Computed values

We ran SevenNet-0 (machine-learned potential) on a two-dimensional crystal of CdI2 (cadmium diiodide) (-1.5% biaxial strain in its plane) and found that its strain-induced change in total energy is 2.311 meV/atom and its average in-plane stress (tensile positive) is -0.471 N/m.